Relaxed structures from a DFT study of these cases:
- a Si vacancy with added H near the interface of SiO2 on the polar faces of 4H-SiC
- a Si vacancy near the interface of SiO2 on the polar faces of 4H-SiC

They can include metastable forms and reference structures, such as a clean host or a free molecule. Learned potentials proposed many of the starting structures, and made any amorphous part.

A periodic cell (C91H9O63Si119, charge +1), relaxed in HSE06:
282
Lattice="11.0972 0 0 -0.4268 11.089 0 -0.8096 0.6209 25.9901" pbc="T T T"
C 4.046 4.627 0.522
C 7.946 1.04 0.749
C 4.922 1.625 0.654
C 0.952 5.291 0.74
C 6.14 6.856 0.724
C 3.154 7.618 0.654
C 8.259 9.023 0.723
C 10.835 0.105 0.783
C 1.871 2.373 0.775
C 9.996 3.042 0.806
C 7.014 3.882 0.799
C 9.166 6.059 0.823
C 0.165 8.281 0.825
C 5.29 9.807 0.795
C 2.302 10.552 0.774
Si 3.612 2.888 1.242
Si 2.734 5.843 1.186
Si 5.72 5.122 1.312
Si 7.017 10.319 1.285
Si 1.443 0.653 1.394
Si 6.579 2.167 1.366
Si 0.589 3.569 1.399
Si 8.719 4.31 1.406
Si 7.837 7.313 1.366
Si 4.86 8.078 1.351
Si 1.877 8.81 1.36
Si 9.965 9.492 1.394
Si 4.019 11.035 1.37
Si 9.616 1.356 1.512
Si -0.244 6.575 1.452
C 2.727 5.832 3.138
C 3.599 2.887 3.172
C 5.705 5.102 3.211
C 7.853 7.309 3.249
C 4.856 8.062 3.233
C 1.883 8.795 3.248
C 7.011 10.302 3.204
C 1.447 0.657 3.273
C 9.579 1.378 3.347
C 6.571 2.141 3.251
C 0.597 3.598 3.277
C 8.713 4.347 3.278
C -0.245 6.56 3.305
C 9.977 9.511 3.275
C 4.013 11.026 3.251
Si 2.318 4.114 3.828
Si 4.424 6.33 3.832
Si 6.568 8.561 3.844
Si 6.147 0.418 3.868
Si 3.163 1.168 3.861
Si 0.188 1.884 3.929
Si 8.274 2.623 3.898
Si 5.285 3.377 3.85
Si 10.422 4.832 3.902
Si 7.414 5.584 3.864
Si 1.473 7.061 3.86
Si 9.558 7.793 3.897
Si 3.584 9.297 3.873
Si 0.596 10.016 3.888
Si 8.702 10.74 3.907
C 2.315 4.111 5.742
C 4.424 6.33 5.737
C 6.561 8.552 5.744
C 6.141 0.404 5.761
C 3.158 1.16 5.766
C 0.175 1.885 5.804
C 8.268 2.621 5.78
C 5.282 3.369 5.752
C 10.415 4.836 5.782
C 7.412 5.583 5.757
C 1.465 7.06 5.758
C 9.556 7.794 5.781
C 3.579 9.291 5.768
C 0.594 10.018 5.782
C 8.696 10.743 5.788
Si 1.457 0.656 6.402
Si 9.551 1.386 6.386
Si 6.555 2.126 6.377
Si 3.583 2.879 6.389
Si 0.611 3.615 6.386
Si 8.698 4.35 6.377
Si 5.698 5.098 6.363
Si 2.733 5.829 6.385
Si -0.246 6.565 6.375
Si 7.834 7.314 6.365
Si 4.855 8.053 6.373
Si 1.878 8.786 6.389
Si 9.983 9.52 6.397
Si 6.985 10.265 6.393
Si 4.008 11.013 6.391
C 7.826 7.32 8.246
C 1.452 0.657 8.296
C 9.547 1.385 8.261
C 6.545 2.115 8.261
C 3.577 2.87 8.293
C 0.61 3.613 8.271
C 8.697 4.348 8.259
C 5.69 5.097 8.251
C 2.724 5.824 8.286
C -0.248 6.567 8.257
C 4.85 8.048 8.274
C 1.872 8.784 8.283
C 9.981 9.524 8.284
C 6.981 10.268 8.285
C 4.001 11.005 8.293
Si 6.959 3.845 8.834
Si 9.124 6.104 8.833
Si 7.842 0.907 8.902
Si 4.847 1.636 8.936
Si 1.875 2.386 8.928
Si 10.001 3.102 8.858
Si 3.997 4.59 8.919
Si 1.017 5.331 8.913
Si 6.126 6.814 8.89
Si 3.147 7.549 8.912
Si 0.165 8.285 8.897
Si 8.264 9.037 8.889
Si 5.277 9.768 8.919
Si 2.299 10.506 8.915
Si -0.693 11.259 8.892
C 10.002 3.098 10.731
C 6.946 3.831 10.685
C 9.111 6.117 10.693
C 7.846 0.911 10.806
C 1.864 2.391 10.848
C 3.994 4.583 10.832
C 1.008 5.325 10.825
C 6.114 6.806 10.796
C 3.136 7.545 10.817
C 0.153 8.278 10.797
C 8.264 9.042 10.784
C 5.276 9.76 10.826
C 2.29 10.503 10.816
C -0.697 11.27 10.783
C 4.839 1.628 10.869
Si 8.674 4.357 11.123
Si 9.98 9.542 11.35
Si 1.435 0.655 11.402
Si 9.553 1.412 11.43
Si 6.569 2.143 11.428
Si 5.731 5.059 11.39
Si -0.302 6.54 11.4
Si 7.814 7.315 11.374
Si 4.84 8.035 11.448
Si 1.853 8.777 11.418
Si 6.988 10.262 11.425
Si 3.559 2.872 11.506
Si 0.56 3.612 11.465
Si 2.721 5.818 11.452
Si 3.994 10.973 11.473
C 8.664 4.348 12.859
C 10.025 9.612 13.22
C 1.445 0.66 13.295
C 6.585 2.146 13.344
C 5.74 4.993 13.261
C -0.322 6.505 13.312
C 8.006 7.507 13.255
C 4.772 7.992 13.341
C 1.82 8.773 13.331
C 7.04 10.415 13.28
C 9.578 1.427 13.402
C 0.52 3.618 13.431
C 2.743 5.818 13.358
C 3.988 10.938 13.4
C 3.521 2.862 13.498
H 5.749 8.332 13.702
Si 9.691 7.912 13.821
Si 0.583 10.043 13.811
Si 8.337 2.787 13.853
Si 5.283 3.344 13.949
Si 10.125 4.759 13.882
Si 4.514 6.251 13.915
Si 1.394 7.02 13.914
Si 8.711 10.763 13.908
Si 6.123 0.418 13.954
Si 3.132 1.082 13.969
Si 0.196 1.874 13.991
Si 7.49 5.154 13.994
Si 3.515 9.18 14.029
Si 2.208 4.174 14.065
O 7.496 6.79 14.3
C 8.675 4.174 15.187
H 1.27 7.084 15.368
O 4.769 6.123 15.541
O 9.814 8.034 15.451
O 6.012 0.589 15.553
O 2.878 0.78 15.587
O 5.496 3.588 15.572
O 8.815 10.526 15.554
O 0.429 1.662 15.667
O 1.994 4.481 15.687
O 3.306 8.935 15.654
O 0.302 10.158 15.687
Si 9.834 9.455 16.191
Si 1.458 0.551 16.302
H 8.664 4.141 16.269
Si 5.185 4.878 16.5
Si 6.221 0.921 17.103
H 10.413 1.946 17.104
Si 2.44 5.13 17.118
O 2.546 6.746 17.127
Si 3.165 8.249 17.131
O 7.464 1.924 17.315
O 3.907 4.528 17.416
O 6.31 5.258 17.584
O 4.901 1.629 17.729
O 9.591 9.131 17.723
O 6.097 10.566 17.745
O 4.65 8.285 17.766
O 10.015 1.586 17.904
O 1.209 11.465 17.875
O 2.111 9.085 18.044
Si 8.632 2.248 18.388
O 1.553 4.591 18.352
O 8.812 3.866 18.484
O 7.158 8.321 18.531
Si 5.788 9.18 18.491
O 9.184 6.591 18.604
Si 8.751 8.151 18.757
Si 1.604 10.299 18.993
Si 4.638 2.303 19.187
Si 5.971 5.115 19.202
O 3.072 2.648 19.385
Si 8.83 5.207 19.406
O 5.56 3.58 19.485
H 4.936 6.051 19.638
Si 1.941 3.751 19.703
O 8.215 1.534 19.774
O 0.261 10.068 19.833
O 5.221 9.588 19.943
O 7.341 5.419 20.002
O 2.776 10.604 20.067
O 5.134 1.182 20.229
O 0.581 3.041 20.215
O 9.143 8.701 20.209
O 9.878 4.945 20.597
Si 4.312 10.754 20.6
O 2.462 4.74 20.897
Si -0.936 9.762 20.882
Si 8.716 1.244 21.285
Si -0.476 3.674 21.285
O 9.312 11.07 21.304
O 9.554 2.563 21.721
O 1.057 6.763 21.792
O 7.411 1.001 22.227
Si 1.671 5.315 22.199
O -0.289 9.045 22.171
O 4.666 10.669 22.169
O 0.435 4.279 22.494
Si 0.171 7.651 22.817
Si 5.685 11.562 23.074
O 9.956 6.779 23.234
O 2.545 5.546 23.534
O 5.209 1.572 23.808
O 8.815 4.451 24.131
O 1.114 7.917 24.106
O 4.091 3.699 24.236
O 9.723 2.014 24.333
O 5.081 5.988 24.343
O 3.915 8.171 24.298
O 6.65 8.263 24.308
O 6.197 10.692 24.318
O 2.624 1.571 24.38
O 2.37 10.107 24.352
O 8.72 10.351 24.368
O -0.008 11.259 24.353
Si 9.57 5.866 24.503
Si 3.68 5.177 24.632
Si 4.074 2.199 24.752
Si 5.304 7.514 24.848
Si 2.426 8.558 24.799
Si 7.312 9.673 24.861
Si 1.491 11.316 24.921
Si 9.622 11.619 24.911
Si 8.776 3.112 25.072
O -0.12 5.658 25.321
O 7.418 2.146 25.364
O 8.528 6.752 25.38
H 0.977 3.001 25.671
H 6.235 4.493 25.695
H -0.665 8.858 25.721
H 4.451 10.436 25.692

A periodic cell (C91H9O63Si119, net moment 1 μB), relaxed in HSE06:
282
Lattice="11.0972 0 0 -0.4268 11.089 0 -0.8096 0.6209 25.9901" pbc="T T T"
C 4.051 4.642 0.521
C 3.15 7.63 0.625
C 4.929 1.643 0.67
C 0.961 5.309 0.742
C 6.144 6.873 0.716
C 8.265 9.04 0.722
C 10.844 0.122 0.789
C 7.957 1.055 0.755
C 1.881 2.391 0.782
C 10.007 3.06 0.814
C 7.026 3.9 0.798
C 9.176 6.077 0.822
C 0.173 8.299 0.823
C 5.297 9.827 0.799
C 2.311 10.571 0.78
Si 2.743 5.861 1.187
Si 3.622 2.907 1.254
Si 5.729 5.139 1.31
Si 4.862 8.095 1.34
Si 7.026 10.335 1.292
Si 1.453 0.671 1.402
Si 6.592 2.186 1.374
Si 0.601 3.588 1.406
Si 8.731 4.33 1.411
Si 7.845 7.33 1.365
Si 1.887 8.827 1.358
Si 9.974 9.509 1.397
Si 4.028 11.053 1.382
Si 9.627 1.374 1.522
Si -0.234 6.594 1.455
C 2.747 5.855 3.138
C 3.619 2.91 3.178
C 5.725 5.124 3.21
C 7.871 7.33 3.248
C 4.872 8.083 3.226
C 1.902 8.815 3.246
C 7.03 10.324 3.209
C 1.466 0.679 3.278
C 6.592 2.164 3.257
C 0.616 3.621 3.281
C 8.732 4.369 3.282
C -0.226 6.583 3.307
C 9.995 9.532 3.277
C 4.032 11.047 3.259
C 9.599 1.399 3.354
Si 2.34 4.137 3.834
Si 4.446 6.353 3.836
Si 6.587 8.582 3.848
Si 6.169 0.441 3.878
Si 3.183 1.191 3.871
Si 0.209 1.907 3.936
Si 8.297 2.647 3.91
Si 5.308 3.401 3.859
Si 10.442 4.856 3.91
Si 7.435 5.607 3.872
Si 1.493 7.082 3.866
Si 9.577 7.815 3.905
Si 3.604 9.318 3.878
Si 0.615 10.037 3.894
Si 8.723 10.761 3.916
C 2.345 4.137 5.742
C 4.456 6.356 5.738
C 6.591 8.578 5.748
C 6.173 0.432 5.768
C 3.186 1.187 5.77
C 0.204 1.909 5.805
C 8.3 2.65 5.789
C 5.315 3.398 5.758
C 10.444 4.862 5.787
C 7.444 5.611 5.763
C 1.492 7.084 5.761
C 9.584 7.82 5.787
C 3.61 9.316 5.771
C 0.621 10.042 5.785
C 8.725 10.768 5.793
Si 1.484 0.681 6.412
Si 9.583 1.411 6.396
Si 6.587 2.156 6.39
Si 3.616 2.907 6.397
Si 0.643 3.64 6.39
Si 8.731 4.38 6.396
Si 5.733 5.129 6.378
Si 2.766 5.855 6.389
Si -0.218 6.59 6.39
Si 7.866 7.342 6.381
Si 4.888 8.078 6.384
Si 1.909 8.811 6.396
Si 10.01 9.545 6.413
Si 7.018 10.291 6.41
Si 4.039 11.041 6.399
C 1.486 0.685 8.298
C 9.586 1.411 8.264
C 6.586 2.15 8.269
C 3.623 2.903 8.294
C 0.652 3.639 8.264
C 8.739 4.382 8.279
C 5.738 5.135 8.264
C 2.769 5.853 8.28
C -0.212 6.594 8.269
C 7.867 7.352 8.259
C 4.894 8.077 8.278
C 1.911 8.813 8.28
C 10.013 9.55 8.297
C 7.021 10.298 8.301
C 4.039 11.04 8.291
Si 7.882 0.945 8.915
Si 4.891 1.669 8.95
Si 1.921 2.416 8.93
Si 10.048 3.124 8.865
Si 7 3.878 8.859
Si 4.048 4.625 8.928
Si 1.066 5.355 8.91
Si 9.16 6.143 8.872
Si 6.178 6.854 8.923
Si 3.189 7.579 8.914
Si 0.205 8.316 8.908
Si 8.299 9.059 8.926
Si 5.309 9.802 8.924
Si 2.338 10.538 8.919
Si -0.658 11.284 8.915
C 10.065 3.112 10.726
C 6.998 3.872 10.71
C 9.155 6.161 10.742
C 7.89 0.962 10.812
C 1.927 2.422 10.832
C 4.066 4.626 10.832
C 1.077 5.342 10.805
C 6.182 6.863 10.832
C 3.187 7.577 10.803
C 0.203 8.307 10.792
C 8.299 9.07 10.828
C 5.307 9.803 10.817
C 2.337 10.538 10.804
C -0.657 11.291 10.803
C 4.895 1.668 10.877
Si 8.744 4.375 11.126
Si 1.486 0.69 11.409
Si 5.796 5.119 11.422
Si 2.787 5.852 11.448
Si -0.22 6.559 11.385
Si 1.904 8.813 11.416
Si 10.027 9.558 11.397
Si 7.013 10.315 11.406
Si 9.598 1.437 11.464
Si 6.617 2.187 11.471
Si 3.62 2.92 11.506
Si 0.625 3.629 11.458
Si 7.871 7.363 11.516
Si 4.88 8.082 11.456
Si 4.03 11.016 11.484
C 8.774 4.331 12.849
C 7.056 10.548 13.221
C 1.495 0.689 13.263
C 5.865 5.112 13.305
C 2.836 5.848 13.346
C -0.16 6.472 13.261
C 4.809 8.065 13.338
C 1.874 8.807 13.289
C 10.045 9.551 13.258
C 9.614 1.44 13.448
C 6.629 2.213 13.414
C 0.601 3.617 13.406
C 4.018 10.997 13.404
C 3.608 2.94 13.465
C 8.072 7.228 13.534
H 5.781 8.401 13.716
Si 9.821 7.765 13.827
Si 8.392 2.859 13.899
Si 10.247 4.767 13.853
Si 7.697 5.394 13.881
Si 4.585 6.326 13.924
Si 1.503 7.059 13.879
Si 0.634 10.062 13.884
Si 8.735 10.747 13.922
Si 6.149 0.463 13.983
Si 3.176 1.169 13.956
Si 0.248 1.877 13.994
Si 5.365 3.452 13.984
Si 2.273 4.204 14.041
Si 3.535 9.233 14.029
O 7.48 8.109 14.592
C 8.789 4.345 15.17
H 1.33 7.126 15.32
O 9.868 7.913 15.462
O 0.685 10.245 15.526
O 8.612 10.332 15.519
O 2.969 1.063 15.584
O 5.507 3.668 15.617
O 4.801 6.21 15.56
O 5.631 11.452 15.597
O 0.438 1.677 15.656
O 2.003 4.505 15.655
O 3.325 8.956 15.655
Si 8.507 8.73 15.793
Si 1.55 0.574 16.21
H 8.789 4.367 16.256
Si 5.178 4.963 16.533
H 10.392 1.74 17.112
Si 2.385 5.159 17.097
O 2.397 6.776 17.103
Si 3.063 8.26 17.111
Si 6.202 0.67 17.162
O 7.426 1.705 17.327
O 8.198 8.507 17.321
O 3.87 4.623 17.415
O 4.862 1.382 17.746
O 6.256 5.323 17.678
O 1.682 0.451 17.807
O 4.518 8.154 17.8
O 9.988 1.479 17.949
O 6.041 10.339 17.906
O 2.102 9.141 18.072
O 1.502 4.588 18.327
Si 8.578 2.092 18.387
O 8.682 3.711 18.518
O 8.879 6.383 18.712
Si 5.524 9.022 18.703
Si 8.235 7.864 18.795
Si 1.495 10.373 18.928
Si 4.546 2.181 19.122
O 6.677 8.005 19.211
O 2.994 2.599 19.255
O 5.489 3.444 19.336
Si 5.853 5.008 19.26
Si 8.655 4.99 19.508
Si 1.888 3.698 19.641
O 0.077 10.107 19.623
O 8.139 1.411 19.785
H 4.793 5.87 19.772
O 9.072 8.682 19.88
O 4.775 9.535 20.019
O 0.536 2.982 20.17
O 7.187 5.151 20.167
O 2.488 10.715 20.179
O 4.965 1.164 20.296
O 9.758 4.78 20.66
Si 10.05 9.666 20.682
Si 4.032 10.781 20.695
O 2.44 4.623 20.881
Si 8.655 1.11 21.277
Si -0.508 3.538 21.288
O 9.175 10.885 21.283
O 9.573 2.374 21.723
O 1.038 6.644 21.75
O -0.341 8.902 21.923
O 7.339 0.928 22.223
Si 1.65 5.205 22.179
O 4.501 10.695 22.242
O 0.417 4.164 22.483
Si 0.167 7.605 22.714
Si 5.613 11.534 23.084
O 9.96 6.766 23.218
O 2.516 5.482 23.52
O 5.219 1.58 23.858
O 1.125 7.968 23.978
O 8.824 4.463 24.14
O 9.751 2.04 24.349
O 4.12 3.709 24.254
O 5.059 6.006 24.329
O 3.915 8.19 24.282
O 6.662 8.258 24.309
O 6.154 10.66 24.317
O 2.62 1.597 24.395
O 2.376 10.134 24.357
O 8.701 10.388 24.368
O -0.008 11.256 24.36
Si 9.583 5.878 24.502
Si 3.668 5.18 24.624
Si 4.075 2.214 24.777
Si 5.3 7.527 24.839
Si 2.414 8.572 24.757
Si 7.305 9.683 24.86
Si 1.492 11.336 24.929
Si 9.625 11.637 24.917
Si 8.79 3.126 25.083
O -0.102 5.689 25.318
O 7.441 2.149 25.37
O 8.547 6.77 25.38
H 0.99 3.021 25.678
H 6.248 4.507 25.694
H -0.657 8.874 25.719
H 4.458 10.463 25.698

A periodic cell (C91H9O63Si119, charge -1), relaxed in HSE06:
282
Lattice="11.0972 0 0 -0.4268 11.089 0 -0.8096 0.6209 25.9901" pbc="T T T"
C 4.06 4.618 0.506
C 4.938 1.613 0.633
C 3.168 7.618 0.649
C 7.955 1.043 0.736
C 0.962 5.291 0.728
C 6.149 6.854 0.717
C 8.263 9.027 0.707
C 10.843 0.105 0.779
C 1.878 2.371 0.764
C 10.002 3.045 0.798
C 7.024 3.882 0.793
C 9.177 6.06 0.813
C 0.174 8.282 0.814
C 5.3 9.805 0.785
C 2.311 10.552 0.765
Si 3.626 2.88 1.224
Si 2.747 5.84 1.171
Si 5.728 5.12 1.303
Si 4.871 8.077 1.344
Si 7.025 10.32 1.274
Si 1.451 0.652 1.387
Si 6.587 2.165 1.357
Si 0.597 3.57 1.39
Si 8.728 4.312 1.4
Si -0.234 6.576 1.443
Si 7.846 7.316 1.354
Si 1.887 8.811 1.351
Si 9.971 9.492 1.383
Si 4.029 11.033 1.361
Si 9.624 1.358 1.503
C 2.735 5.832 3.125
C 6.577 2.142 3.241
C 3.607 2.885 3.157
C 5.712 5.103 3.201
C 7.861 7.312 3.237
C 4.864 8.065 3.224
C 1.888 8.797 3.238
C 7.018 10.305 3.194
C 4.02 11.027 3.241
C 1.453 0.659 3.265
C 9.585 1.379 3.337
C 0.603 3.599 3.267
C 8.72 4.349 3.27
C -0.237 6.562 3.294
C 9.983 9.512 3.264
Si 5.291 3.377 3.843
Si 2.326 4.114 3.819
Si 4.43 6.332 3.825
Si 6.576 8.564 3.838
Si 6.154 0.42 3.863
Si 3.168 1.169 3.856
Si 0.194 1.886 3.924
Si 8.281 2.624 3.893
Si 10.43 4.835 3.896
Si 7.421 5.587 3.857
Si 1.481 7.062 3.853
Si 9.565 7.795 3.892
Si 3.589 9.299 3.867
Si 0.6 10.018 3.884
Si 8.709 10.742 3.902
C 5.287 3.371 5.74
C 2.32 4.114 5.729
C 7.418 5.587 5.746
C 4.427 6.334 5.725
C 1.47 7.064 5.746
C 6.567 8.557 5.734
C 6.145 0.407 5.752
C 3.159 1.164 5.757
C 0.177 1.889 5.796
C 8.273 2.623 5.77
C 10.421 4.841 5.772
C 9.562 7.799 5.772
C 3.581 9.296 5.758
C 0.595 10.022 5.775
C 8.7 10.745 5.779
Si 1.456 0.66 6.407
Si 9.555 1.386 6.387
Si 6.56 2.129 6.375
Si 3.587 2.883 6.386
Si 0.617 3.62 6.384
Si 8.704 4.352 6.374
Si 5.702 5.102 6.357
Si 2.735 5.833 6.38
Si -0.24 6.57 6.375
Si 7.84 7.319 6.364
Si 4.858 8.059 6.367
Si 1.879 8.791 6.389
Si 9.984 9.523 6.404
Si 6.99 10.269 6.396
Si 4.01 11.018 6.389
C 8.703 4.349 8.247
C 5.692 5.104 8.233
C -0.243 6.576 8.248
C 7.831 7.325 8.235
C 1.445 0.663 8.295
C 9.549 1.382 8.254
C 6.549 2.12 8.252
C 3.58 2.878 8.281
C 0.615 3.622 8.259
C 2.722 5.83 8.272
C 4.85 8.058 8.255
C 1.867 8.792 8.274
C 9.977 9.527 8.285
C 6.984 10.273 8.282
C 4 11.016 8.279
Si 6.961 3.853 8.829
Si 9.132 6.106 8.829
Si 7.845 0.915 8.91
Si 4.85 1.646 8.937
Si 1.877 2.394 8.93
Si 10.011 3.094 8.854
Si 3.999 4.602 8.915
Si 1.016 5.34 8.922
Si 6.129 6.824 8.878
Si 3.144 7.557 8.902
Si 0.159 8.294 8.913
Si 8.262 9.038 8.91
Si 5.274 9.78 8.912
Si 2.298 10.516 8.918
Si -0.699 11.255 8.919
C 10.021 3.077 10.71
C 6.947 3.846 10.672
C 9.124 6.11 10.673
C 7.844 0.924 10.808
C 1.869 2.402 10.831
C 3.996 4.604 10.815
C 1.005 5.338 10.833
C 6.12 6.824 10.761
C 3.131 7.558 10.789
C 0.143 8.289 10.802
C 8.249 9.033 10.804
C 5.266 9.782 10.805
C 2.288 10.518 10.802
C -0.711 11.257 10.811
C 4.842 1.646 10.857
Si 8.699 4.341 11.092
Si 1.431 0.665 11.414
Si 6.57 2.164 11.439
Si 5.731 5.09 11.376
Si -0.308 6.559 11.431
Si 7.832 7.28 11.385
Si 4.845 8.055 11.415
Si 1.849 8.792 11.422
Si 9.96 9.528 11.429
Si 6.972 10.275 11.426
Si 9.548 1.41 11.473
Si 3.563 2.896 11.5
Si 0.565 3.613 11.471
Si 2.722 5.84 11.458
Si 3.985 10.994 11.478
C 8.718 4.3 12.811
C 5.781 5.076 13.243
C 1.43 0.667 13.266
C 6.578 2.2 13.347
C -0.347 6.537 13.344
C 7.885 7.17 13.253
C 4.659 8.004 13.265
C 1.812 8.797 13.291
C 9.95 9.536 13.306
C 7 10.497 13.26
C 0.53 3.616 13.423
C 2.739 5.852 13.359
C 3.975 10.986 13.394
C 9.55 1.429 13.455
C 3.543 2.917 13.454
H 7.087 7.797 13.669
Si 7.606 5.384 13.782
Si 8.322 2.855 13.876
Si 5.31 3.422 13.943
Si 10.152 4.777 13.857
Si 4.534 6.29 13.918
Si 1.375 7.071 13.913
Si 9.486 7.808 13.917
Si 0.558 10.037 13.896
Si 6.102 0.476 13.973
Si 3.118 1.143 13.956
Si 0.191 1.862 14.008
Si 3.497 9.232 14.029
Si 8.677 10.744 13.998
Si 2.214 4.192 14.051
C 8.674 4.371 15.128
H 1.243 7.149 15.364
O 4.816 6.166 15.53
O 9.228 7.928 15.513
O 0.629 10.206 15.534
O 6.029 0.595 15.571
O 2.931 1.011 15.58
O 5.506 3.643 15.559
O 3.307 8.958 15.63
O 8.612 10.474 15.606
O 0.422 1.644 15.661
O 1.999 4.48 15.668
Si 1.522 0.521 16.233
H 8.644 4.414 16.211
Si 8.409 9.043 16.405
Si 5.213 4.923 16.508
O 6.878 8.696 16.673
Si 6.27 0.942 17.125
H 10.426 1.752 17.056
Si 2.437 5.146 17.096
O 2.502 6.754 17.065
Si 3.175 8.245 17.108
O 7.502 1.986 17.275
O 3.913 4.579 17.397
O 6.321 5.248 17.626
O 4.939 1.685 17.699
O 4.652 8.186 17.686
O 9.198 9.017 17.826
O 1.265 11.468 17.821
O 10.047 1.539 17.918
O 6.187 10.688 17.887
O 2.139 9.069 18.042
Si 5.953 9.067 18.209
O 1.557 4.594 18.336
Si 8.674 2.223 18.362
O 8.873 3.832 18.51
O 9.143 6.504 18.728
Si 1.608 10.304 18.938
Si 8.636 8.034 18.991
O 7.042 8.174 19.097
Si 4.627 2.283 19.171
Si 5.953 5.106 19.241
O 3.05 2.619 19.341
O 5.483 3.59 19.522
Si 8.809 5.119 19.485
Si 1.94 3.726 19.664
H 4.951 6.074 19.674
O 5.1 9.547 19.668
O 8.242 1.532 19.764
O 0.246 10.058 19.767
O 7.319 5.276 20.088
O 2.724 10.637 20.063
O 5.116 1.158 20.204
O 0.583 3.024 20.2
O 9.29 8.516 20.381
Si 4.327 10.676 20.441
O 9.839 4.865 20.702
O 2.466 4.699 20.881
Si -0.866 9.713 20.876
Si 8.74 1.176 21.25
Si -0.458 3.6 21.306
O 9.309 10.984 21.28
O 9.618 2.45 21.753
O 1.076 6.716 21.801
O 4.726 10.572 22.037
O 7.432 0.96 22.204
Si 1.685 5.261 22.183
O -0.134 9.09 22.194
O 0.467 4.214 22.512
Si 0.222 7.653 22.803
Si 5.673 11.488 22.97
O 9.985 6.814 23.237
O 2.572 5.484 23.52
O 5.177 1.485 23.736
O 8.825 4.464 24.124
O 1.16 7.871 24.113
O 4.18 3.679 24.243
O 9.735 2.027 24.35
O 5.097 5.987 24.335
O 3.94 8.182 24.298
O 6.677 8.244 24.312
O 2.373 10.105 24.35
O 6.186 10.663 24.265
O 2.626 1.582 24.379
O 8.724 10.362 24.366
O -0.003 11.267 24.353
Si 9.59 5.879 24.484
Si 3.71 5.149 24.613
Si 4.107 2.165 24.714
Si 5.321 7.511 24.839
Si 2.447 8.556 24.793
Si 7.311 9.678 24.836
Si 1.498 11.321 24.91
Si 9.626 11.626 24.905
Si 8.775 3.124 25.062
O -0.109 5.645 25.313
O 7.41 2.161 25.351
O 8.552 6.758 25.374
H 0.981 2.998 25.661
H 6.244 4.492 25.689
H -0.656 8.858 25.71
H 4.466 10.436 25.681
